Calculated properties

r2SCAN+rVV10 predicts that the band of the twist of CH2 bonded to C and Ru (mixed with the rock of CH3 bonded to C; rock of CH2 bonded to C and Ru; one mode per cell) at the reacting site after the step Ru(dmbd)(CO)3 → Ru(dmbd)(CO)2* + CO (dmbd = 2,3-dimethylbutadiene) on hydroxylated α-Al2O3(0001), with 15.3 bridging OH per nm² (1.4 nm² cell) (remark: the product may have lower forms) has a relative contribution of the named vibration to the band of 34 %.

DD-PBE0 on HSE06 geometries predicts that a defect pair of substitutional P on the Si site and substitutional Ti on the Hf site in zircon-type hafnium(IV) silicate (charge -3, spin 1, about C1 symmetry, nucleus: O with 1 Si at 1.60 Å, 1 Ti at 2.10 Å and 1 Hf at 2.13 Å, 2.1 Å from the atom with the most spin) has an isotropic hyperfine parameter a for ¹⁷O of 5.12 MHz, a ¹⁷O dipolar hyperfine coupling T (A∥ = a_iso + 2T) of -0.19 MHz, an oxygen-17 quadrupole coupling constant (QCC) of -2.76 MHz and a Voronoi spin population of the atom of 0.043 electrons.

rev-vdW-DF2 predicts that SiH2Cl adsorbed on the PF3-precovered (2.6 nm⁻²), Ni/Si-terminated NiSi(111) surface (slab cell with a surface area of 1.16 nm²) has a shortest Si-Si bond length at the adsorbate/surface interface of 2.37 Å, a length of the Si–H bond in the adsorbed state of 1.49 Å and a length of the Si–Cl bond in the adsorbed state of 2.10 Å.

RPBE gives In diffusion in Rh (bulk) (remark: the same calculation in r2SCAN missed its lab check) a diffusion barrier of the In_RhV_Rh pair of 1.74 eV.

a mean-field microkinetic model on RPBE//rev-vdW-DF2 (worse than guessing on published processes) gives the RhSi thermal ALD recipe (dose 1: Rh(acac)3, dose 2: Si3H8, substrate: Si-terminated MnP-type RhSi(011), cell axes b < a < c) (doses: 10 Pa for 2 s then 100 Pa for 10 s, with 5 s purges, acac: acetylacetonate) (remark: this model missed its lab check; growth from the precursor alone may be false; the model has no sink for the precursor's carbon, so any that stays limits growth; no growth of RhSi; that may be false, as this functional puts deposition too far uphill) a net Rh gain per ALD cycle at a substrate temperature of 300 °C of 0.00 atoms/nm² and a net Si gain per ALD cycle at a substrate temperature of 300 °C of 0.00 atoms/nm².

DFT (PBEsol) predicts that the band of the Mo-O stretch of O bonded to Mo and Si (mixed with the Si-O stretch of O bonded to Mo and Si; one mode per cell) at the reacting site after the step O-MoCl4* + SiH4 → O-MoHCl3* + SiH3Cl (earlier: MoCl5 binds at O-H and loses Cl as HCl) on (101) surface of α-cristobalite SiO2 with 4.9 Q³ silanols/nm² (1.6 nm² per periodic cell) (remark: such values missed their lab check in r2SCAN+rVV10; the product may have lower forms) has a vibrational frequency in the harmonic approximation of 997 cm-1.

HSE06 hybrid DFT gives substitutional Zr on the Ga site in gallium monoarsenide (charge 0, spin 1/2, about D2 symmetry, nucleus: Zr with 4 As at 2.61 Å, part of the defect and with the most spin) (remark: hardly checked against measurements for such a metal; the orbital term is left out, and may be large; the isotropic part lacks core polarization) a Zr-91 spin-dipolar hyperfine constant A_dip (A∥ = A_iso + 2A_dip) of 16.6 MHz.

r2SCAN on r2SCAN+rVV10 geometries predicts that an F atom (bonded to C, and to Zr of the surface) of intact adsorbed hexafluorobutadiene on hydroxylated monoclinic ZrO2(-111) surface (4.5 bridging OH/nm²) (adsorbed at an areal density of 0.75/nm²) has a ground-state q_Bader(F) of -0.66 e, a Bader atomic charge q(F) in the core-hole final state, hole charge counted of 0.02 e and a change in adsorbate Bader electron population from the ground state to the core-hole state (overestimates electron transfer) of 0.25.

ωB97M-V/C-PCM//B3LYP-D4 predicts that aqueous acid attack by H3O⁺ on cluster-modeled SiO2 (Si(OSiH3)2(OH)-OH) with hydrolytic Si-O bond rupture (microsolvated by 3 extra waters, 1 mol/L etchant, associative route) (remark: this method missed its lab check; probably too high, as the hydronium must stay beside the bond) has a Gibbs energy change ΔG for forming the prereaction complex from the separated reactants at 25 °C of 37.0 kJ mol⁻¹, a ΔG of TS1 for Si-O bond formation at 25 °C with respect to the separate reactants of 71.1 kJ mol⁻¹, a relative Gibbs energy of the intermediate adduct (25 °C, separated reactants taken as zero) of 68.9 kJ mol⁻¹, a Gibbs energy of the Si–O cleavage transition state (TS2) at 25 °C measured from the reactants at infinite separation of 69.5 kJ mol⁻¹ and a relative free energy of the product complex (PC) at 25 °C, with the sum of the isolated reactants set to zero of 40.4 kJ mol⁻¹.

r2SCAN meta-GGA gives an O atom (bonded to 3 In; 1.88 Å from the defect) at interstitial H (charge -1; as a hydroxyl; nearest metals In at 2.5 Å, In at 2.6 Å, In at 2.8 Å, In at 2.9 Å and In at 3.0 Å) in In2O3 in the amorphous state (remark: not checked against measurements; a learned potential made the glass; it may ionize in a larger cell; metals trap two of the electrons, and in HSE06 such forms are almost never as stable as charge +1; includes a lasting rearrangement of the glass; without the cell's charged background, about 0.2 eV higher per unit of positive charge; with the core hole its sign may differ) an initial-state O 1s core-level binding energy shift relative to the O average in the defect-free film of -0.14 eV and a ΔE_B(O 1s, initial state) with respect to the same site in the defect-free cell of 0.29 eV.

binary-encounter-Bethe (BEB) theory on G0W0 levels//ωB97X-D3(BJ) predicts that gaseous Si2H3 (name: disilenyl radical) (remark: not checked against measurements) has an electron-impact total ionization cross section (TICS) at 70 eV of 9.18 Å², an electron-impact total ionization cross section (TICS) at 100 eV of 8.24 Å², an electron-impact total ionization cross section (TICS) at 200 eV of 5.84 Å², an electron-impact total ionization cross section (TICS) at 500 eV of 3.14 Å² and an electron-impact total ionization cross section (TICS) at 1000 eV of 1.83 Å².

r2SCAN-D4//ωB97X-D3(BJ) predicts that the abstraction reaction SiH(CH3)3 + Cl → SiH(CH2)(CH3)2 + HCl in the gas phase (remark: the same calculation in ωB97M-V missed its lab check on activation energies; the saddle lies below the separated products) has a ΔH‡ (298 K, doublet path, vs. separated reactants) of -46.4 kJ mol⁻¹.

HSE06 hybrid DFT gives Zr on Al's site near the interface of amorphous ZrO2 on amorphous Al2O3 (1.0 Å into the amorphous Al2O3 from interface 1, at a site bonded to 5 O) (remark: one site in one model; shallow levels aren't counted) a lowest-formation-energy charge state with the Fermi level at the valence band edge of amorphous ZrO2 of 1 e and a stable charge q with the Fermi energy at the amorphous ZrO2 conduction-band edge of -1 e.

binary-encounter-Bethe (BEB) theory on G0W0 levels//ωB97X-D3(BJ) gives gaseous MoO2(NEt2) (name: (diethylamido)dioxomolybdenum) (remark: not checked against measurements) an electron-impact total ionization cross section (TICS) at 10 eV of 0.163 Å², an electron-impact total ionization cross section (TICS) at 12 eV of 0.736 Å², an electron-impact total ionization cross section (TICS) at 15 eV of 2.72 Å², an electron-impact total ionization cross section (TICS) at 20 eV of 7.32 Å², an electron-impact total ionization cross section (TICS) at 30 eV of 14.1 Å² and an electron-impact total ionization cross section (TICS) at 50 eV of 20.0 Å².

r2SCAN meta-GGA predicts that an In atom (bonded to 6 O; 3.75 Å from the defect) at an O vacancy (charge 0; the missing O was bonded to 4 In; nearest metals In at 1.7 Å, In at 2.0 Å, In at 2.5 Å, In at 2.9 Å and Zn at 3.7 Å) in amorphous InGaZnO_x (In/Ga/Zn molar ratio 10/1/1) (remark: such values missed their lab check, which had only other elements; a learned potential made the glass) has a ¹¹⁵In quadrupolar coupling constant C_Q of 247 MHz and a quadrupole asymmetry parameter η of 0.48.

HSE06 ΔSCF on r2SCAN geometries predicts that a defect pair of substitutional Nb on the Hf site and an interstitial N atom in monoclinic hafnium(IV) oxide (charge 0, on the O site with 3 Hf at 2.04 to 2.14 Å, atom: N with 1 O at 1.47 Å, 1 Nb at 2.02 Å and 2 Hf at 2.17 to 2.24 Å, part of the defect) (remark: such values missed their lab check) has a ΔE_B(N 1s) relative to N_O (q = -1) of 2.85 eV.

r2SCAN meta-GGA gives an O atom (bonded to 1 In, 1 Ga and 1 Zn; 3.62 Å from the defect) at an O vacancy holding two H (charge +2; as one H on metal and a hydroxyl; the missing O was bonded to 2 In and 1 Ga; nearest metals Ga at 1.8 Å, In at 2.1 Å, In at 2.5 Å, Ga at 2.9 Å and Zn at 3.1 Å) in amorphous InGaZnO_x (In/Ga/Zn molar ratio 2/3/1) (remark: not checked against measurements; a learned potential made the glass; without the cell's charged background, about 0.2 eV higher per unit of positive charge; with the core hole its sign may differ) an initial-state O 1s core-level binding energy shift relative to the O average in the defect-free film of -0.26 eV and a ΔE_B(O 1s, initial state) with respect to the same site in the defect-free cell of 0.02 eV.

binary-encounter-Bethe (BEB) theory on G0W0 levels//ωB97X-D3(BJ) gives gaseous PdCl2(tmeda) (name: dichloro(tetramethylethylenediamine)palladium) (remark: not checked against measurements) a Maxwellian EII rate coefficient at kT_e = 2 eV of 1.5e-15 m³/s, a Maxwellian EII rate coefficient at kT_e = 3 eV of 1e-14 m³/s, a Maxwellian EII rate coefficient at kT_e = 5 eV of 5.7e-14 m³/s and a Maxwellian EII rate coefficient at kT_e = 10 eV of 2.7e-13 m³/s.

r2SCAN meta-GGA predicts that ZnTe (space group F-43m) doped with Br to 1.1×10²¹ cm⁻³ (6.25% substitution of Te) (neutral dopants in a periodic supercell, lattice constants fixed at the undoped r2SCAN+rVV10 values, without SOC) (remark: the same calculation in HSE06 missed its lab check; the band is ill-defined at some k-points; the mass is rough, as the band is strongly mixed; the sampled k-points may miss some valleys) has an optical effective mass of electrons m*_opt of 0.315 m_0 and a bare plasma energy of 2.20 eV.

r2SCAN on HSE06 geometries predicts that a defect pair of substitutional Zn on the Ga site and an interstitial H atom in β-gallium sesquioxide (charge +1, spin 1/2, on the Ga site with 4 O at a mean 1.84 Å, about C1 symmetry, nucleus: O with 2 Ga at 1.91 to 2.04 Å and 1 Zn at 2.01 Å, with the most spin) (remark: in a test radical the isotropic part was over 25% off the all-electron value) has an isotropic hyperfine parameter a for ¹⁷O of -95.6 MHz and a ¹⁷O dipolar hyperfine coupling T (A∥ = a_iso + 2T) of -99.6 MHz.

ωB97M-V//ωB97X-D3(BJ) gives the gas-phase oxidative addition of HBr to W(CO)5 to form WHBr(CO)5 (remark: this method missed its lab check on activation energies; part of the path wasn't followed, so the barrier may be higher) a TS enthalpy at 298 K relative to separated reactants (singlet pathway, step 1 of 2) of -57.7 kJ mol⁻¹.

HISS predicts that a vacant Y site in C-type yttrium sesquioxide (Y sublattice position coordinated by 6 O atoms, mean separation 2.28 Å, total spin magnetization 0 μB (charge state -1), 1 μB (charge state -2), metastable state of the -2 defect) (remark: one charge is never the lowest (negative U); a lower electronic state was found; such values missed their lab check) has a structural relaxation energy of the q = -1 state from the atomic positions of the q = -2 state of 3.38 eV.

PBE0-D3(BJ)//ωB97X-D3(BJ) gives the gas-phase protolysis MnCp2 + PH3 → Mn(PH2)Cp + CpH (remark: the same calculation in ωB97M-V missed its lab check on transition metals' reaction enthalpies; a ground state's spin is unsure) a heat of reaction ΔH at 298 K of 56.2 kJ mol⁻¹.

DD-PBE0 on HSE06 geometries predicts that substitutional Co on the Hf site in hafnium zirconate (Pc, No. 7) (polar orthorhombic phase, Hf and Zr in alternate (001) planes, charge -2, spin 3/2, about C1 symmetry, nucleus: O with 2 Zr at 2.08 to 2.20 Å, 1 Hf at 2.16 Å and 1 Co at 2.28 Å, 2.28 Å from the atom with the most spin) has an isotropic hyperfine parameter a for ¹⁷O of -8.16 MHz, a ¹⁷O dipolar hyperfine coupling T (A∥ = a_iso + 2T) of -2.24 MHz, an oxygen-17 quadrupole coupling constant (QCC) of -1.57 MHz and a Voronoi spin population of the atom of 0.029 electrons.

DD-PBE0 on HSE06 geometries predicts that substitutional Tc on the Zn site in zinc monoxide (charge +2, spin 1/2, about Cs symmetry, nucleus: Zn with 4 O at 1.97 to 2.02 Å, 3.42 Å from the atom with the most spin) (remark: the ground state is unsure) has a C_Q(⁶⁷Zn) of 6.58 MHz and a Voronoi spin population of the atom of 0.004 electrons.

r2SCAN meta-GGA predicts that a Ga atom (bonded to 5 O; 3.92 Å from the defect) at an O vacancy (charge +2; the missing O was bonded to 1 In and 2 Zn; nearest metals Zn at 2.0 Å, In at 2.0 Å, Zn at 2.1 Å, Ga at 3.5 Å and In at 3.7 Å) in amorphous InGaZnO_x (In/Ga/Zn molar ratio 1/2/1) (remark: not checked against measurements; a learned potential made the glass; includes a lasting rearrangement of the glass; without the cell's charged background, about 0.2 eV higher per unit of positive charge; with the core hole its sign may differ) has an initial-state Ga 1s core-level binding energy shift relative to the Ga average in the defect-free film of 0.20 eV and a ΔE_B(Ga 1s, initial state) with respect to the same site in the defect-free cell of 0.28 eV.

ωB97M-V/SMD//B3LYP-D4 with 12 explicit outer waters predicts that the reaction [Hf(C2O4)(H2O)6]²⁺ ⇌ [Hf(C2O4)(OH)(H2O)4]⁺ + H2O + H⁺ in aqueous solution (ligand, in any protonation state: oxalate) (remark: this method missed its lab check; the method's mean absolute error on like measurements is 1.6 log units) has a dissociation constant (pKa, 25 °C) of -0.3 and a standard reaction Gibbs energy at 25 °C of -1.4 kJ mol⁻¹.

rev-vdW-DF2 predicts that a parallel MgBr2/SnSe2 bilayer (MgBr2 on top) halfway between AbC AbC and AbC BcA stacking (stacking written from the bottom layer up, anion sites capitalized, lattice mismatch fully accommodated by strain) (remark: not checked against measurements; sensitive to the choice of valence shells) has an energy difference ΔE from the AbC AbC configuration of 14.73 meV per unit cell and a vertical separation between the closest atomic planes of neighboring layers of 3.336 Å.

DFT (PBEsol) predicts that Co adatom at a close-packed Au(100) step (remark: the same calculation in r2SCAN+rVV10 missed its lab check on barriers) has a migration barrier on the upper terrace, by hopping of 1.084 eV, a step-edge diffusion barrier (hopping along the step's foot) of 0.675 eV, a step-descent barrier by hopping, from the upper step edge of 1.295 eV, a step-edge (Ehrlich–Schwoebel) barrier for interlayer hopping, descent saddle minus terrace saddle of 0.202 eV, a step-edge exchange barrier for downward transport, referenced to the adatom at the upper edge of 0.336 eV and an Ehrlich-Schwoebel (ES) barrier, exchange mechanism, as descent saddle minus terrace saddle of -0.757 eV.

RPBE on rescaled r2SCAN geometries gives a free-standing 1.19 nm thick (101) film of MoSi2 (I4/mmm) (12 atomic layers, both faces Si-terminated and cut 0.99 Å above the next Mo layer, with 7.4 N atoms/nm² adsorbed in an ordered layer on the top face, 300 K, current along [010]) (remark: not checked against measurements; partly reconstructed from the ideal cut) a ballistic conductance per unit width of 5.35 G₀/nm, a specific ballistic conductance G_b/A of 0.347 ×10¹⁵ S/m², a ballistic conductance per area normalized to the bulk value of 3.11, a conductivity relative to bulk at the same constant relaxation time of 1.46 and a ballistic conductance normalised by that of the bare film for the same transport direction of 0.714.

harmonic transition-state theory on rev-vdW-DF2 gives the reaction Co(iPr-amd)2* → Co(CH3CH(CH3)NC(CH3)NC(CH3)CH3)(iPr-amd)* + H* on Co/Si-terminated CoSi(100) precovered with 10.2 H per nm² (1.56 nm² cell, iPr-amd: N,N'-diisopropylacetamidinate) (remark: this method missed its lab check on clean surfaces' barriers; close to its periodic image, so may depend on the cell's size; the barrier may be far too high, as the path may not begin at the reactant's lowest pose; may be too fast, as any rise to the separated fragments isn't counted) a log10 of the rate constant of the forward reaction in s⁻¹ at 200 °C of 4.6, a log10 of the rate constant of the forward reaction in s⁻¹ at 300 °C of 6.1 and a log10 of the rate constant of the forward reaction in s⁻¹ at 400 °C of 7.1.

r2SCAN+rVV10 gives La-substituted polar orthorhombic HfO2 with La on 12.5% of cation sites and 3.12% of the O sites vacant to compensate it (ε_xx = ε_yy = 0% referred to the polar phase's (001) plane, this phase's own lowest-energy orientation, one SQS realization, Hf28La4O62) (remark: not checked against measurements) an energy above the polar Pca2_1 film of 0.0 meV per formula unit.